crystal	symmetry	case	method	remark	result
Zr2TiS3Se3	-	nanosheet	LAK	-	ionization potential (IP) 6.22 eV
SnPtSe4	-	nanosheet	PBE	doubtful	CBM effective mass 0.45 m_0
cubic cesium lead bromide	Pm-3m	-	PBEsol	without LO-TO splitting	highest phonon wavenumber at q = 0 (without LO–TO splitting) 94 cm-1
Pd2Ni2GeSi3	Pm	-	PBE	-	ΔEf -0.45 eV/atom